Simulation summary

cubic perovskite TaRbO3 by r²SCAN → bulk modulus B0 205 GPa
Cd7(BO3)4 in P21/c by r²SCAN → cell volume per atom 12.8 Å³ per atom
AgAu2 in Immm by r²SCAN → cell volume per atom 17.4 Å³ per atom
trigonal Ga3InZrHf9C6Sb in P3m1 by r²SCAN (remark: the magnetic order is undecided) → net magnetic moment μ 0.04 Bohr magnetons per atom